First-principles data

According to HSE06, a nearest-neighbor H_i–Zr_La pair in hexagonal lanthanum sesquioxide (charge +1, spin 1/2, about C1 symmetry, nucleus: La with 7 O at 2.33 to 2.87 Å and 1 H at 2.69 Å, 2.69 Å from the atom with the most spin) (remark: hardly checked against measurements for such a metal; this charge is never the stable one; the isotropic part lacks core polarization) has an isotropic ¹³⁹La hyperfine coupling a of 32.2 MHz and an axial ¹³⁹La hyperfine coupling b (A∥ = a + 2b) of 6.95 MHz.